Calculated properties

crystal  case  theory  remark  result
α-cristobalite SiO2(101) with 4.9 single silanols per nm²  etch step (*NH)(*O)2SiF + HF(g) + NH3(g) → (*NH)(*O)SiF2 + *OH + NH3(g) (HF breaking the Si-O back bond, with NH3 as the proton's relay; NH in place of one of the site's O neighbours), 1.63 nm² cell  transition-state theory on HSE06-D3(BJ)//r2SCAN+rVV10  r2SCAN+rVV10 missed its lab check on barriers; a barrierless path may exist; a proton is already shared or passed in the adsorbed state; the products lie above the transition state; the saddle may be that of another motion  log10 of the forward rate constant (s⁻¹) at 25 °C, starting from the adsorbed reactant -7.4; log10 of the forward rate constant (s⁻¹) at 250 °C, starting from the adsorbed reactant 1.6; log10 of the forward rate constant (s⁻¹) at 600 °C, starting from the adsorbed reactant 6.5
NH2/NH-terminated β-Si3N4(0001) (6.0 and 6.0 nm⁻², respectively)  reaction N-H* + Ge(OMe)4 → N-Ge(OMe)3* + MeOH (first ligand exchange), simulation cell of area 1.50 nm²  transition-state theory on rev-vdW-DF2//r2SCAN+rVV10  r2SCAN+rVV10 missed its lab check on barriers  log_10 k(100 °C) for barrier crossing by the adsorbed reactant (k in s⁻¹) 7.7; log_10 k(200 °C) for barrier crossing by the adsorbed reactant (k in s⁻¹) 8.8; log_10 k(300 °C) for barrier crossing by the adsorbed reactant (k in s⁻¹) 9.6; log_10 k(400 °C) for barrier crossing by the adsorbed reactant (k in s⁻¹) 10.1